Task: estimate the r2SCAN result for the (001) facet of orthorhombic perovskite YScO3.
Answer: surface energy 1.5 J/m2

Q: What does r2SCAN give for the (20-21) facet of hexagonal HoPdIn in P-62m?
A: The surface energy is 1.2 J/m2.

Task: estimate the r2SCAN result for the (010) facet of orthorhombic BaSrAuSi3 in Fmmm.
Answer: surface energy 1.0 J/m2

Q: What does r2SCAN give for the (010) facet of orthorhombic Lu7Ru2S2 in Imm2?
A: The surface energy is 0.9 J/m2.

Task: estimate the r2SCAN result for the (101) facet of orthorhombic Sc2Ti3Ge4 in Pnma.
Answer: surface energy 1.6 J/m2

Task: estimate the PBEsol result for the (112) facet of orthorhombic Co2NiGe2 in Pmma (nonmagnetic calculation).
Answer: surface energy 2.2 J/m2

Q: What does r2SCAN+rVV10 give for the (101) surface of RbGa3 in I-4m2 (remark: may be polar)?
A: The surface energy is 0.6 J/m2.

Task: estimate the r2SCAN result for the (111) facet of cubic Ti6PtSb in Pm-3.
Answer: surface energy 1.9 J/m2

Task: estimate the r2SCAN result for the (100) facet of B20 FeGe in P213.
Answer: surface energy 1.2 J/m2

Task: estimate the r2SCAN result for the (310) facet of cubic ordered GaAs0.75P0.25 in P-43m.
Answer: surface energy 0.9 J/m2

Task: estimate the r2SCAN result for the (130) surface of MgCuAl2 in Cmcm.
Answer: surface energy 1.1 J/m2

Q: What does r2SCAN give for the (110) facet of orthorhombic SmLuO3 in Pnma?
A: The surface energy is 1.6 J/m2.

Q: What does r2SCAN give for the (112) facet of triclinic ordered AgIn0.0625Al0.9375Se0.5S1.5 in P1?
A: The surface energy is 0.5 J/m2.

Task: estimate the r2SCAN result for the (110) facet of cubic Be26FeSe27 in F-43m.
Answer: surface energy 0.5 J/m2

Q: What does PBEsol give for the (10-10) facet of hexagonal Hf6NiSb2 in P-62m (nonmagnetic calculation)?
A: The surface energy is 1.8 J/m2.

Q: What does r2SCAN give for the (100) facet of tetragonal LiYF4?
A: The surface energy is 0.7 J/m2.

Task: estimate the r2SCAN result for the (10-11) facet of hexagonal CoCN2 in P63/mmc.
Answer: surface energy 0.9 J/m2

Task: estimate the r2SCAN result for the (401) facet of monoclinic Y2O3.
Answer: surface energy 1.1 J/m2
When Y2O3 (monoclinic, C2/m) is measured, the mean surface energy is 2.78 J/m² (surface enthalpy).

Q: What does r2SCAN give for the (111) facet of tetragonal ThCoBC in P4/nmm (nonmagnetic calculation)?
A: The surface energy is 1.6 J/m2.

Task: estimate the r2SCAN result for the (112) facet of tetragonal Pt6ZnIn in P4/mmm.
Answer: surface energy 1.5 J/m2

Q: What does r2SCAN give for the (12-3) facet of monoclinic ordered AgGa0.5Al0.5O2 in P2/c?
A: The surface energy is 1.2 J/m2.

Q: What does r2SCAN give for the (105) facet of tetragonal Nb5Si2As in I4/mcm?
A: The surface energy is 2.4 J/m2.

Task: estimate the r2SCAN result for the (31-2) facet of monoclinic ZnNi4O5 in C2/m.
Answer: surface energy 1.1 J/m2

Q: What does r2SCAN+rVV10 give for the (110) facet of tetragonal OsAl3 in P42/mnm (remark: may be polar)?
A: The surface energy is 2.2 J/m2.

Task: estimate the r2SCAN result for the (110) facet of orthorhombic Al5O3N3 in Pmm2.
Answer: surface energy 2.4 J/m2

Q: What does r2SCAN+rVV10 give for the (112) facet of tetragonal BaAu2Zn2 in I4/mmm?
A: The surface energy is 0.9 J/m2.

Task: estimate the r2SCAN+rVV10 result for the (100) facet of rock-salt HoTe.
Answer: surface energy 0.5 J/m2

Task: estimate the r2SCAN result for the (150) facet of orthorhombic Hf2CuN in Cmcm.
Answer: surface energy 1.8 J/m2

Q: What does r2SCAN give for the (31-3) facet of monoclinic YAl3N4 in Cm?
A: The surface energy is 1.3 J/m2.

Task: estimate the PBEsol result for the (331) surface of PrAu2In in Fm-3m.
Answer: surface energy 1.0 J/m2

Q: What does r2SCAN give for the (12-1) facet of monoclinic Gd7TmGa8O24 in Cm?
A: The surface energy is 1.4 J/m2.

Q: What does r2SCAN give for the (3-1-21) surface of Fe8Ga in R-3?
A: The surface energy is 2.5 J/m2.